DFT results

[GGA-PBEsol] tetragonal In4N2PAs in I-4, (001) biaxial strain, ε = -1.5% (remark: without LO-TO splitting): highest optical phonon frequency at Γ = 514 cm⁻¹
[GGA-PBEsol] orthorhombic Nb5Ni in Cmmm, under an applied pressure of 5 GPa (remark: without LO-TO splitting): highest optical phonon frequency at Γ = 265 cm⁻¹
[Stillinger-Weber (force field)] orthorhombic Hg4Se3S in Amm2, under an applied pressure of 2 GPa (remark: without LO-TO splitting): highest optical phonon frequency at Γ = 355 cm⁻¹
[PET-MAD-S 1.6 (machine-learned potential)] rhombohedral Al7P2As3Sb2 in R3m (remark: without LO-TO splitting): highest optical phonon frequency at Γ = 435 cm⁻¹
[SevenNet-l3i5 (machine-learned potential)] rhombohedral Cd4Zn3S6Se in R3m, (0001) biaxial strain, ε = +1% (remark: without LO-TO splitting): highest optical phonon frequency at Γ = 305 cm⁻¹
[MACE-MPA-0 (machine-learned potential)] tetragonal BeMg4Se5 in I-4 (remark: without LO-TO splitting): highest optical phonon frequency at Γ = 439 cm⁻¹
[DFT-LDA] cubic NbCoPb in F-43m, fixed NbIrPb cell (remark: without LO-TO splitting): highest optical phonon frequency at Γ = 179 cm⁻¹
[r2SCAN meta-GGA] hexagonal CdWN2 in P63mc (remark: without LO-TO splitting): highest optical phonon frequency at Γ = 741 cm⁻¹